First-principles data

Compound & Case & Method & Remark & Quadrupole coupling C_Q of ¹⁷O [MHz] & Field-gradient asymmetry η \\
\hline
Ga-Zn-O in the amorphous phase (Ga:Zn at. ratio 1:5) & O atom (bonded to 4 Zn; 2.88 Å from the defect) at an O vacancy holding two H (charge 0; as two H on metals; the missing O was bonded to 1 Ga and 3 Zn; nearest metals Ga at 1.8 Å, Zn at 2.0 Å, Zn at 2.7 Å, Zn at 2.8 Å and Zn at 3.1 Å) & r2SCAN meta-GGA & such values missed their lab check; a learned potential made the glass & -2.94 & 0.88 \\